First-principles data

Calculations on the Cu-Au-Ga compound Cu4Au4Ga (I4/mmm, No. 139) with r2SCAN meta-GGA yield an absorptive part of the interband relative permittivity at 3 eV of 7.7 and an absorptive part of the interband relative permittivity at 5 eV of 5.3.